Calculated properties

According to DFT (PBEsol), Hf2MnRh in P4/mmm ([110] axis strained uniaxially by -0.8%) has a lowest optical phonon at the zone centre (negative if imaginary) of 82.78 cm⁻¹.